DFT results

rVV10 run on SnZrS2Se2 in C2/m, Cl substitutional on Se (ClSe) (next to 1 Sn and 2 Zr), 1 in 8 (remark: doubtful: it relaxed to a cell whose proportions differ from the given one's by over 8%) finished: DOS near E_F (about ±0.4 eV) = 0.193 states/eV per atom
v2-sregTM run on ZrTiSn2S4Se4 in P-1 finished: DOS near E_F (about ±0.4 eV) = 0.253 states/eV per atom